Computed values

Compound, Symmetry, Method, Result
Al3GaTe4, #97, LDA, atomic volume 26.5 A^3/atom
Dy2EuGe4, #63, PBE+U, atomic volume 23.4 A^3/atom
K2LuAgI6, Fm-3m, PBEsol, electron effective mass 0.22 m_0
Sr3P2As4I4, P3m1, AM05, N(E) within ~0.4 eV of EF 0.559 states/eV per atom